Computed values

Si₂N₂O glass, reaction Si-N + H2O → Si-OH + H-N of one molecule with one Si-N bond, transition state for attack at the Si of one SiN4 unit, on a typical 1.75 Å bond whose leaving N is shared by 3 Si at 90° and 151° to it / r²SCAN+rVV10 (remark: a learned potential made the glass) / partial-Hessian imaginary frequency (remaining host atoms fixed): 691 cm⁻¹ / separation between the Si under attack and the departing N: 2.74 angstrom / Si–O distance (attacked atom to the molecule's O): 1.72 angstrom / distance d(O–H) between the molecule's O and the H being transferred: 1.00 angstrom / distance d(N–H) between the leaving and transferred atoms: 1.71 angstrom
cristobalite-like GeSe2 (I-42d), Ga on Ge's site / DD-RSH-CAM (remark: this method missed its lab check) / trap level E_t − E_v (+/-): 0.53 eV / trap depth E_c − E_t (+/-): 2.34 eV
polar orthorhombic (Pca21) ZrO2 with Sr on 3.12% of the cation sites and Ta on 6.25% of the cation sites, stress-free, one quasi-random Zr29Ta2SrO64 cell / r²SCAN+rVV10 (remark: not checked against measurements) / Hill average of the bulk modulus, K_H: 203 GPa / shear modulus G (VRH): 105 GPa
elemental ruthenium (P6₃/mmc), As_Ru at the (0001) I1 stacking fault / DFT-r2SCAN / Bader charge of As at the site nearest the fault plane: -0.19 e / d_NN(As), site closest to fault plane: 2.677 angstrom / arsenic Bader net charge away from the fault (bulk-like site): -0.16 e / d_NN(As) far from the fault: 2.649 angstrom / defect relaxation volume away from the fault, in the bulk-like region: 1.2 Å^3
rhombohedral lanthanum aluminium oxide (R3̄c), vacant lanthanum site (Va_La), lowest-energy configuration for each charge state / DFT-r2SCAN (remark: rough, as the host's stress is far from linear; not checked against measurements) / lowest eigenvalue of the elastic dipole tensor in charge state -3, with the Fermi level at the VBM (positive for lattice expansion): -2.0 eV / P_2 (principal elastic dipole components ordered P_1 ≤ P_2 ≤ P_3, positive = expansive), q = -3, E_F = E_VBM: -2.0 eV / P_1 in the -3 charge state for E_F = E_v (elastic dipole principal values ordered P_1 ≥ P_2 ≥ P_3, positive for dilatation of the crystal): 3.3 eV
an isolated pair of neutral Cu and Xe atoms, lowest electronic state found, spin-unrestricted / scalar-relativistic Hartree-Fock (remark: unlike r2SCAN's) / N↑ − N↓ at 0.4 Å separation: 3
glassy ZrF₄, reaction ZrCl* + 3 F* → Zr vacancy + ZrF3Cl(g) at a top Zr atom (originally bonded to 6 F), surface area of 1.39 nm² per cell / rev-vdW-DF2//r²SCAN+rVV10 (remark: not checked against measurements; one site of one small amorphous model) / energy change on desorption of the etch product: 2.34 eV
SiMe3Cl adsorbed on bare α-Al2O3(0001), coverage 0.73 per nm², intact / RPA@PBEsol//r²SCAN+rVV10 (remark: not checked against measurements; at best metastable, as a reacted form is lower in r2SCAN+rVV10) / adsorption energy E_ads (negative = exothermic): -0.88 eV
bare molybdenum(110), reaction Ru(tmm)(CO)3 → Ru(tmm)(CO)3* (between the inhibitors; Ru(tmm)(CO)3 = tricarbonyl(trimethylenemethane)ruthenium) at a full inhibitor layer of ethanol (bound by EtOH → C2H5O* + ½ H2; 5.9 per nm²), A = 1.54 nm², P = 10 Pa / transition-state theory on r²SCAN+rVV10 (remark: not checked against measurements; from a constrained structure, not a true saddle; the inhibitors move aside, over an unknown barrier; the top may be a constrained point on the way into the layer; with estimated vibrations) / base-10 logarithm of the Arrhenius A factor for reaction from the adsorbed precursor state in s⁻¹ at 250 °C: 11.0 / log10[k(250 °C)/s⁻¹] for the adsorbed precursor state reacting: 2.0
isolated neutral S–K diatomic system, lowest-energy state found, with respect to the isolated atoms / scalar-relativistic Hartree-Fock (remark: not checked against measurements) / interatomic potential energy U(r) at r = 1.6 Å: 10.05 eV / interatomic potential energy U(r) at r = 1.8 Å: 4.692 eV / interatomic potential energy U(r) at r = 2 Å: 1.572 eV / interatomic potential energy U(r) at r = 2.2 Å: -0.127 eV
polar o-phase (Pca21) ZrO₂ (110) film with 12 layers of metal ions and vacuum on both sides, polar axis: c, adsorbates: none / r²SCAN+rVV10 (remark: not checked against measurements) / mean Bader charge of the cations in cation layer 1, counted inward from the surface and averaged over the two faces: 2.59 e / mean Bader charge of the cations in cation layer 2, counted inward from the surface and averaged over the two faces: 2.67 e / mean Bader charge of the cations in cation layer 3, counted inward from the surface and averaged over the two faces: 2.68 e / mean Bader charge of the cations in cation layer 4, counted inward from the surface and averaged over the two faces: 2.68 e / mean Bader charge of the cations in cation layer 5, counted inward from the surface and averaged over the two faces: 2.68 e / mean Bader charge of the cations in cation layer 6, counted inward from the surface and averaged over the two faces: 2.68 e
amorphous indium zinc oxide with an atomic In:Zn ratio of 2:1, O atom (bonded to 2 In and 2 Zn at 1.99 to 2.23 Å), quenched structure 2, no defects / r²SCAN with semicore states (remark: such values missed their lab check; a learned potential made the glass) / C_Q(¹⁷O): 2.03 MHz